First-principles data

The (111) surface of CoBe2Si in Fm-3m (no spin) was studied in r²SCAN, where its specific surface energy equals 1.5 J m-2. Within PBEsol+DMFT at 600 K, IrMoO<sub>6</sub> in P2<sub>1</sub>/c, monoclinic is found to have a DMFT magnetic-ion character of the band-edge states (lesser of the two edge values, 0 if there is no gap or a broad band defines it) of 0.00 %. Within r2SCAN+U+rVV10, KV<sub>3</sub>Si<sub>6</sub>O<sub>17</sub> in Cc, monoclinic is found to have a mean atomic volume of 16 A^3/atom. Within r²SCAN, TiSi<sub>2</sub>O<sub>5</sub> in P-1, triclinic is found to have a mean atomic volume of 12 A^3/atom. Within r2SCAN+rVV10, YRuClO<sub>6</sub> in P2<sub>1</sub>/c, monoclinic is found to have a magnetic moment of 0.0 μB per atom. Y3MnC4 in Immm was studied in r²SCAN, where its mean atomic volume equals 14 A^3/atom. Within r²SCAN, Y<sub>4</sub>InN<sub>5</sub> in I4/m, tetragonal is found to have a magnetic moment of 0.0 μB per atom. Zn<sub>2</sub>InNbN<sub>4</sub> in Pmn2<sub>1</sub>, orthorhombic was studied in r²SCAN, where its magnetic moment equals 0.0 μB per atom. WFe<sub>7</sub>C in I-4m2, tetragonal was studied in r²SCAN, where its largest local moment equals 3.10 μB, its spontaneous magnetization equals 1.79 T, its absolute value of the spin polarization at E<sub>F</sub> equals 41 % and its energy of the lowest non-ferromagnetic order relative to the ferromagnetic state equals 83 meV per magnetic atom. Within r2SCAN+rVV10, GeSiN<sub>2</sub>S in Cc, monoclinic is found to have a ρ of 3.65 g/cm3, a decomposition energy (negative if stable) of 121 meV atom⁻¹ and a cohesive energy per atom of 4.99 eV/atom. Re(NH3)2O(OH)2·2H2O in P21/c was studied in r2SCAN+rVV10, where its modulus of elasticity in shear equals 23 GPa and its Young's modulus of elasticity equals 59 GPa. Within r²SCAN, Hf<sub>4</sub>Ir<sub>3</sub>Cu in Pm, monoclinic is found to have a magnetic moment of 0.0 μB per atom. Within r2SCAN+U, manganese tetrafluoride in Cmce, orthorhombic is found to have a B<sub>0</sub> of 32 GPa. VSBr (012) in Pmmn, orthorhombic was studied in r2SCAN+rVV10, where its specific surface energy equals 0.2 J m-2. Within r²SCAN, Ti<sub>2</sub>TcO<sub>6</sub> in Pbcn, orthorhombic is found to have an E<sub>f</sub> of -2.7 eV/atom. Within r²SCAN, SrCaCoN<sub>2</sub> in C2/m, monoclinic is found to have a magnetic moment of 0.0 μB per atom. Zr2Nb3Sn3 in I4/m was studied in r²SCAN, where its E<sub>f</sub> equals -0.4 eV/atom. Within r2SCAN+U, Sr<sub>2</sub>Cu<sub>2</sub>Tc<sub>2</sub>O<sub>7</sub> in P1, triclinic is found to have a ρ of 6.37 g/cm3 and a decomposition energy (negative if stable) of 66 meV atom⁻¹. BeB<sub>2</sub>O<sub>4</sub> (211) in Pna2<sub>1</sub>, orthorhombic was studied in r²SCAN (remark: may be polar), where its specific surface energy equals 1.6 J m-2. Within r2SCAN+rVV10, CrSi2O2N3 in Imm2 is found to have an E<sub>f</sub> of -1.5 eV/atom. Within HSE06, bismuth phosphate in C2/c, monoclinic is found to have a calculated bandgap of 4.9 eV. When BiPO4 (phase not stated) is measured, the band gap is 3.7 eV. Cu<sub>3</sub>Ni<sub>2</sub>Re<sub>2</sub>O<sub>12</sub> in Pn-3, cubic was studied in r2SCAN+U, by a search for non-collinear orders, where its total magnetization from a noncollinear calculation equals 0.00 μB per formula unit. V2CoC2 in I4/mmm was studied in r²SCAN, where its largest local moment equals 1.36 μB, its spontaneous magnetization equals 0.00 T, its absolute value of the spin polarization at E<sub>F</sub> equals 0.00 % and its energy of the lowest non-ferromagnetic order relative to the ferromagnetic state equals -28 meV per magnetic atom. Pt<sub>9</sub>Si in P4/m, tetragonal was studied in r²SCAN, where its mean atomic volume equals 15 A^3/atom.